{"compound": "Pb2SnTiO6", "space_group": "P4mm", "system": "(001)-plane biaxial strain: +2%", "method": "r²SCAN", "calculated bandgap energy [eV]": 2.73}
{"compound": "CaAlMn2Bi4", "space_group": "Pmm2", "method": "r²SCAN", "maximum local spin moment [μ_B]": 3.969}
{"compound": "ScPO4", "space_group": "I-4", "method": "GGA-PBEsol", "remark": "doubtful", "longitudinal sound velocity v_l (polycrystalline) [km/s]": 5.438}
{"compound": "HfVO4", "space_group": "R-3m", "method": "SevenNet-0 (machine-learned potential)", "modulus of rigidity (Hill average) [GPa]": 82.39, "Hill-averaged Young's modulus [GPa]": 223.2, "C11 [GPa]": 362.0, "C12 [GPa]": 198.3, "C13 [GPa]": 207.5, "C33 [GPa]": 350.3}